formula & symmetry & case & functional & a-axis length [Å] & unit-cell edge length c [Å] & crystallographic density D_x [g/cm3] & average nearest-neighbor distance ⟨d_NN⟩ [Å] & shortest N–neighbor distance in the first coordination shell [Å] & maximum first-shell bond length around nitrogen [Å] \\
\hline
WVCN & P3m1, #156 & -0.8% uniaxial strain along [11-20] & r2SCAN & 2.838 & 5.492 & 11.36 & 2.122 & 2.128 & 2.156 \\